We ran r²SCAN+U on langasite-type Ba3Fe3NbSi2O14(11-20) surface (remark: may be polar) and found that its surface energy is 1.03 J/m². When orthorhombic Sc4BiS2 (scandium bismuth sulfide) (space group Cmcm, No. 63) is calculated with DFT (r2SCAN), the formation energy is -1.49 eV per atom.